| crystal | symmetry | system | theory | remark | work function change relative to the clean surface [eV] |
|---|---|---|---|---|---|
| Cu (copper) | Fm3̄m | P adatom on the (111) surface, unreconstructed, with the B step (close-packed, with a triangular microfacet), on the vicinal (332) surface with terraces 11.7 Å wide, one P per 7.6 Å of step, with P in the terrace's middle, in an fcc hollow, bonded to 3 Cu of the terrace | DFT-PBEsol | converged only to about 0.04 eV | 0.18 |